| Compound | System | Functional | Remark | Principal ²⁷Al hyperfine coupling of smallest magnitude [MHz] | Aluminum-27 A-tensor principal value ranked second by magnitude [MHz] | Aluminum-27 A-tensor principal value with the largest magnitude [MHz] |
|---|---|---|---|---|---|---|
| wurtzite aluminum nitride | potassium substituting for aluminum, charge -1, spin 1/2, about Cs symmetry, nucleus: Al with 4 N at 1.88 to 1.91 Å, 3.19 Å from the atom with the most spin | HSE06 | the isotropic part lacks core polarization | 0.52 | 0.64 | 2.73 |